According to r2SCAN+rVV10, the perovskite PrScO3(100)/cubic GaAs(110) interface has a work of separation of 1.40 J/m², a shortest distance across of 1.91 Å and an interface dipole of -1.32 eV.

At the r2SCAN+rVV10 level, the cubic BaMoO3(111)/trigonal CaCd2P2(0001) interface (remark: this method failed a lab check: work of separation) shows a work of separation of 1.48 J/m².

According to DFT (r2SCAN), hexagonal AlSc4N3 (space group P63/mmc) has a net magnetic moment of 0.00 μB per atom.

At the r2SCAN+rVV10 level, the tetragonal SnO(001)/cubic PtP2(100) interface shows a work of separation of 0.841 J/m², a shortest distance across of 2.57 Å and an interface dipole of -1.23 eV.

According to r2SCAN+rVV10, the cation-ordered rock-salt Li3NbO4(100)/cubic NaBr(100) interface has a work of separation of 0.298 J/m², a shortest distance across of 2.49 Å and an interface dipole of -0.663 eV.

At the r2SCAN+rVV10 with HSE06 band edges level, the fcc Pd(100)/cubic MgSe2(100) interface (remark: this method failed a lab check: a barrier's change between two metals on one substrate) shows an electron barrier of 1.74 eV and a hole barrier of 0.921 eV.

At the r2SCAN+rVV10 with HSE06 band edges level, the face-centered cubic Ag(111)/λ-LaBO3(101) interface, fit 3 (remark: this method failed a lab check: a barrier's change between two metals on one substrate) shows an electron barrier of 3.39 eV and a hole barrier of 3.34 eV.

At the r2SCAN+rVV10 level, the cubic YSe(100)/tetragonal HfH2(101) interface shows a work of separation of 1.05 J/m², a shortest distance across of 2.27 Å and a contact potential of -0.954 eV.

At the r2SCAN+rVV10 level, a bilayer with WSeTe on top of MoSeS shows a binding energy of 18.1 meV/Å², a spacing of 3.63 Å and an interface dipole of -0.177 eV.

According to HSE06 with spin–orbit coupling, the junction between In0.125Al0.5625Ga0.3125N and GaN, (10−10) orientation, at the in-plane lattice constant of ZnO (remark: this method failed a lab check: barrier for holes) has a hole barrier from the first layer into the second of -0.309 eV.

According to r2SCAN+rVV10 with HSE06 band edges, the tetragonal TiAl3(001)/cubic GaAs(110) interface (remark: this method failed a lab check: a barrier's change between two metals on one substrate) has an electron barrier of 0.660 eV and a hole barrier of 0.646 eV.

At the r2SCAN+rVV10 level, orthorhombic CoCr5V6 (space group Immm) shows a work of adhesion to MgO(001) by r2SCAN+rVV10 of 1.40 J/m² and a wetting ratio with MgO(001) by r2SCAN+rVV10 of 0.22.

According to DFT (r2SCAN), PtSi deposited on GaP(110) has an interface energy of 0.712 J/m².

According to r2SCAN+rVV10 with HSE06 band edges, Cmcm KCuO2(110) on F-43m GaAs(110) has a valence offset (film less substrate) of -1.76 eV and a conduction offset (film less substrate) of -0.123 eV.

At the r2SCAN+rVV10 level, Pm-3m HfRu(111) on Pnma InSbS3(001) (remark: this method failed a lab check: work of separation) shows a work of separation of 2.81 J/m².

According to r2SCAN+rVV10, P63/mmc Cr2AlC(0001) on P6/mmm LaCu2(0001) has a work of separation of 3.76 J/m², a shortest distance across of 2.37 Å and a contact potential of 0.416 eV.

According to r2SCAN+rVV10, P4/mmm CoPt(001) on Pm-3m SrMg(100) has a work of separation of 3.35 J/m², a shortest distance across of 2.51 Å and a contact potential of 1.78 eV.

At the r2SCAN+rVV10 level, the SiC(100) (F-43m)/cubic ZnGa2O4(100) interface, fit 2 shows a work of separation of 6.38 J/m², a shortest distance across of 1.70 Å and an interface dipole of 1.30 eV.

At the r2SCAN+rVV10 level, a bilayer with InOCl on top of In2Se3-oct shows a binding energy of 9.42 meV/Å², a spacing of 3.42 Å and an interface dipole of -0.0503 eV.

According to r2SCAN+rVV10, R-3c NaNO3(0001) on R-3 ZnGeO3(0001) has a work of separation of 0.406 J/m², a shortest distance across of 2.11 Å and an interface dipole of -0.357 eV.

At the HSE06 with spin–orbit coupling level, the junction between GaSb and In0.875Al0.125As0.625Sb0.375, (001) orientation, at the in-plane lattice constant of GaSb shows an electron barrier from the first layer into the second of -0.588 eV, a hole barrier from the first layer into the second of 0.259 eV, a theoretical first layer's gap of 0.589 eV and a theoretical second layer's gap of 0.260 eV.

According to r2SCAN+rVV10 with HSE06 band edges, the monoclinic PrCuS2(001)/tetragonal CuGaS2(101) interface (remark: 4f levels left out) has a valence offset (film less substrate) of -0.509 eV and a conduction offset (film less substrate) of -0.636 eV.

At the DFT (r2SCAN) level, cementite-type Co3C (partner: MgO(001), face: (1 1 0)) shows a work of adhesion to MgO(001) by r2SCAN of 0.68 J/m², a wetting ratio with MgO(001) by r2SCAN of 0.16 and an energy of the interface with MgO(001) by r2SCAN of 2.58 J/m².

According to r2SCAN+rVV10, the delafossite PtCoO2(0001)/rhombohedral AgInO2(01-12) interface has a shortest distance across of 2.03 Å and an interface dipole of 0.774 eV.